Simulation summary

According to r²SCAN, CdNa₂PaS₄ (P2/m) has an E_coh of 4.16 eV/atom and a mass density of 4.73 g cm⁻³.

At the r²SCAN level, CsPu3O9 (Cmmm) shows an E_coh of 5.43 eV/atom and a mass density of 7.38 g cm⁻³.